Simulation summary

TiCoGe [P63mc] was studied in TM, where its formation energy from the elements equals -0.64 eV atom⁻¹.
Na2TlScCl6 [P4/mmm] was studied in r2SCAN, where its formation energy from the elements equals -1.70 eV atom⁻¹.
Cr3Al4 [I4/mmm] was studied in LDA (remark: doubtful: it includes the strain energy of another functional's geometry), where its formation energy from the elements equals -0.08 eV atom⁻¹.
barium iron niobate [Fm-3m] was studied in r2SCAN, where its formation energy from the elements equals -2.89 eV atom⁻¹.
Within HSE06, BaB6 [Pm-3m] is found to have a formation energy from the elements of -0.46 eV atom⁻¹. As measured, it has a formation enthalpy of -79.6 kcal/mol (298 K).
Sn2W2S3Se5 [P3m1] was studied in rev-vdW-DF2, where its formation energy from the elements equals -0.31 eV atom⁻¹.
Within r2SCAN, Sc2TaFe [Imm2] is found to have a formation energy from the elements of 0.09 eV atom⁻¹.
MgSc5Mn3Ni3 [Imm2] was studied in MACE-MPA-0 (machine-learned potential), where its formation energy from the elements equals -0.14 eV atom⁻¹.